DFT results

With HISS + one-dimensional multiphonon theory with HSE06 coupling, we obtain for a substitutional phosphorus impurity at the nitrogen site next to a native gallium interstitial (P$_\text{N}$–Ga$_\text{i}$) in α-GaN (spin magnetic moments of 0 and 1 μB in charge states +3 and +2, respectively, metastable in charge state +3) (remark: one charge is never the lowest (negative U); other routes probably dominate; such values missed their lab check badly, and real capture can be far faster) an electron capture cross-section σ$_{n}$ at 300 K via direct multiphonon emission, defect charge q = +3 before capture of 5.6e-18 cm².